r2SCAN gives ordered MgS0.5Te0.5 (No. 123) (at 4 GPa) a CBM effective mass of 0.28 m₀.

PBE gives Gd3AlC (No. 221) a formation enthalpy of -0.4 eV per atom.

PBEsol predicts that magnesium oxide (MgO) (No. 194) has an E − E(P42/mnm) of 416.5 meV per atom.

SCAN predicts that a sheet of Sb2S3 (-1.6% uniaxial strain along a shortest lattice vector) has a calculated smallest valence-to-conduction band gap at the same k-point of 1.173 eV.